clean tungsten (110) surface, methoxo(methyl)bis(methylcyclopentadienyl)hafnium adsorbed on a full inhibitor layer of bis(dimethylamino)dimethylsilane (bound by SiMe2(NMe2)2 → SiC4H12N* + C2H6N*; 1.3 per nm²), lateral cell area: 1.48 nm² by transition-state theory on rev-vdW-DF2//r2SCAN+rVV10 (remark: not checked against measurements; with estimated vibrations) → log10 of the rate constant for non-dissociative desorption in s⁻¹ at 150 °C 12.1
methylated amorphous SiO2 as a model for SiOCH, with 2.8 Si–CH3 nm⁻² and 1.4 OH nm⁻², pentakis(dimethylamido)tantalum adsorbed on a full inhibitor layer of (dimethylamino)trimethylsilane (bound by SiMe3(NMe2) + H* → SiC3H9* + C2H7N; 0.7 per nm²), lateral cell area: 1.45 nm² by transition-state theory on optB88-vdW//r2SCAN+rVV10 (remark: not checked against measurements; one patch of a glass that a learned potential made; the slab may have a lower form; with estimated vibrations) → log10 of the rate constant for non-dissociative desorption in s⁻¹ at 150 °C 7.7, log10 of the rate constant for non-dissociative desorption in s⁻¹ at 250 °C 10.0, log10 of the rate constant for non-dissociative desorption in s⁻¹ at 350 °C 11.5
clean ruthenium (0001) surface, tricarbonyl(trimethylenemethane)ruthenium adsorbed on a full inhibitor layer of 1,2,4-triazole (bound by triazole → C2H3N3*; 3.8 per nm²), lateral cell area: 1.57 nm² by transition-state theory on rev-vdW-DF2//r2SCAN+rVV10 (remark: not checked against measurements; the adsorbed precursor has a lower state, perhaps behind a barrier; with estimated vibrations) → log10 of the rate constant for non-dissociative desorption in s⁻¹ at 150 °C 12.1
clean copper (111) surface, tetrakis(tert-butoxo)hafnium adsorbed on a full inhibitor layer of acetylacetone (enol) (bound by Hacac → C5H7O2* + ½ H2; 2.7 per nm²), lateral cell area: 1.48 nm² by transition-state theory on optB88-vdW//r2SCAN+rVV10 (remark: not checked against measurements; the inhibitors move aside, over an unknown barrier; with estimated vibrations) → log10 of the rate constant for non-dissociative desorption in s⁻¹ at 150 °C 9.3, log10 of the rate constant for non-dissociative desorption in s⁻¹ at 250 °C 11.6, log10 of the rate constant for non-dissociative desorption in s⁻¹ at 350 °C 13.0